Q: What does HISS give for Se substituted for the threefold N of a dangling bond backed by two Si and one Ga, near the interface of Si3N4 with the polar faces of Al0.25Ga0.75N (1.3 Å inside a-Si3N4, from interface 1, the metal face (0001) of Al0.25Ga0.75N against Si3N4) (remark: one site in one model; the defect moves or rebonds away from this site; the same calculation in HSE06 missed its lab check)?
A: The ε(+2/0) − E_VBM, Al0.25Ga0.75N is 1.66 eV.